Calculated properties

r2SCAN run on Ta₁₇.₆Ge₁₂.₈O₆₉.₆ glass (remark: a learned potential made the glass) finished: static dielectric constant = 12.868
r2SCAN+rVV10 run on (Ta₀.₆Nb₀.₄)₂O₅ glass (remark: a learned potential made the glass) finished: k_min(300 K) in the Cahill-Pohl model = 0.74 W/m·K, glass-limit thermal conductivity from Cahill's formula for T ≫ Θ_D = 0.80 W/m·K, longitudinal sound velocity = 3.99 km s⁻¹, v_T = 2.22 km s⁻¹
r2SCAN+rVV10 run on Si₂₅Ca₁₆Al₂.₂O₃₁.₈N₂₅ glass (remark: a learned potential made the glass; this method failed its lab check; its conductivities tend to be low) finished: harmonic (Allen-Feldman) thermal conductivity at 600 K = 1.08 W/m·K
r2SCAN+rVV10 run on In₂₃Hf₁₁.₂Sn₃O₆₂.₈ glass (remark: a learned potential made the glass) finished: mass density (ρ) = 7.60 g/cc
r2SCAN+rVV10 run on amorphous Sb28Ge10Se42S20 (remark: a learned potential made the glass) finished: electronic dielectric constant = 7.86, static dielectric constant = 19.7
HSE06 run on SiO₂ glass, Sn replacing Si (remark: this method missed its lab check; a learned potential made the glass; HSE06 spreads holes too much in silica; often inside a band) finished: standard deviation over sites of the vertical charge transition level above the VBM, charge -1 to -2 = 0.14 eV
r2SCAN with HSE06's shift run on amorphous As23Ga17Se60 (remark: a learned potential made the glass; this method failed a lab check: Tauc gap, between like materials) finished: theoretical optical band gap (Tauc) = 1.499 eV
r2SCAN+rVV10 run on Ge₂TeSe₂ glass (remark: a learned potential made the glass) finished: mass density (ρ) = 4.816 g/cc, Young's modulus of elasticity = 22.949 GPa, mean coordination number (MCN) = 2.780, avg. bond length = 2.505 angstrom, formation energy relative to the pure elements = -0.099 eV atom⁻¹